Computed values

At the DFT (PBE) level, monoclinic WO3 (P21/c) (shear strain of +3.6% between the [100] and [010] directions) (remark: doubtful) shows a reciprocal of the direction-averaged inverse hole effective mass of 1.771 m0. According to DFT (PBEsol), ScGe2TaO6 (Amm2) has a reciprocal of the direction-averaged inverse hole effective mass of 0.797 m0.